[r2SCAN on HSE06 geometries] InGaZnO4 (P2/m, no. 10), W incorporated on the In sublattice neighboring Mg incorporated on the Zn sublattice, Ga and Zn ordered in rows, charge +1, spin 1, on the In site with 6 O at a mean 2.19 Å, about C1 symmetry, nucleus: W with 6 O at 2.02 to 2.12 Å, part of the defect and with the most spin (remark: transition-metal guests' couplings missed their lab check; sensitive to the k-mesh; rough, as it's sensitive to the k-mesh; the orbital term is left out, and may be large; the isotropic part lacks core polarization; in a test radical the isotropic part was over 25% off the all-electron value): b(¹⁸³W) (hyperfine tensor with A∥ = a + 2b) = 14.2 MHz